HSE06 on r2SCAN geometries predicts that a Ga atom (with a share of the trapped electrons; neighbours O at 1.84, 1.92 and 1.92 Å; nearest metal Zn at 2.51 Å; 1.67 Å from the defect) at an O vacancy (charge 0; the missing O was bonded to 1 In, 2 Ga and 1 Zn; nearest metals Ga at 1.7 Å, Zn at 1.8 Å, In at 2.4 Å, Ga at 2.5 Å and Ga at 3.4 Å) in amorphous InGaZnO4 of low density (5.53 g/cm³) (remark: such values missed their lab check; a learned potential made the glass) has a quadrupole coupling C_Q of ⁷¹Ga of 26.4 MHz and a field-gradient asymmetry η of 0.57.